crystal	symmetry	case	method	remark	result
gallium monoarsenide	F4̄3m, no. 216	C substituting for Ga at the Ga-core Lomer edge dislocation, Burgers vector 1/2⟨110⟩, line along ⟨110⟩, glide plane (001), core structure: 5/7 ring, one defect per 16.0 Å of line	HSE06 on r²SCAN geometries	not checked against measurements; the crystal between the cell's cores is strongly sheared	most stable charge state (at the core, Fermi level 47% of the way up the gap) 1 e; most stable charge state (in the bulk, Fermi level 47% of the way up the gap) 1 e; transition level above the bulk valence band (+1/0, in the bulk) 1.20 eV; transition level above the bulk valence band (0/-1, in the bulk) 1.21 eV
an extra W atom in amorphous Ta3N5	-	Fermi level at mid-gap	r²SCAN+rVV10 on r²SCAN geometries	not checked against measurements; a learned potential made the glass	most stable charge state 6 e
amorphous La₂O₃ with one added Sb atom	-	E_F at midgap	HSE06 on r²SCAN geometries	not checked against measurements; a learned potential made the glass; this method may prefer other sites	most stable charge state 3 e
carborundum	P6₃mc, no. 186	O interstitial at the C core of the vacancy-type Frank partial, 4H polytype, b = 1/4[0001], ξ along ⟨11-20⟩, faulted (0001) plane, lowest-energy core among those searched, 12.3 Å line length per defect	HSE06 on r²SCAN geometries	not checked against measurements	most stable charge state (at the core, Fermi level at mid-gap) 1 e; most stable charge state (in the bulk, Fermi level at mid-gap) 0.00 e; transition level above the bulk valence band (+2/+1, at the core) 1.16 eV; transition level above the bulk valence band (+1/0, at the core) 1.69 eV; transition level above the bulk valence band (0/-2, in the bulk) 2.50 eV
amorphous MgAl₂O₄ with one added Ni atom	-	E_F at midgap	PBEsol on r²SCAN geometries	not checked against measurements; a learned potential made the glass	most stable charge state 1 e
elemental silicon	Fd3̄m, no. 227	Nb substituting for Si at the 90° Shockley partial, Burgers vector 1/6⟨112⟩, line along ⟨110⟩, glide plane (111), core structure: glide set, with the single-period reconstruction, one defect per 15.4 Å of line	HSE06 on r²SCAN geometries	not checked against measurements	most stable charge state (at the core, Fermi level at mid-gap) 0.00 e; most stable charge state (in the bulk, Fermi level at mid-gap) 0.00 e; transition level above the bulk valence band (+1/0, at the core) 0.23 eV; transition level above the bulk valence band (0/-1, at the core) 0.71 eV; transition level above the bulk valence band (+1/0, in the bulk) 0.40 eV; transition level above the bulk valence band (0/-1, in the bulk) 0.66 eV
extra Mo atom in ordinary-density amorphous SiO₂ built by bond switching	-	E_F at midgap	DD-PBE0 on r²SCAN geometries	not checked against measurements; the glass is a bond-switching model	most stable charge state 1 e
interstitial Au in a-SiN:H with 20 at.% H	-	E_F at midgap	HSE06 on r²SCAN geometries	not checked against measurements; the glass is a bond-switching model; no lower charge was tried; the guest binds to a flaw of the glass in some cells	most stable charge state 1 e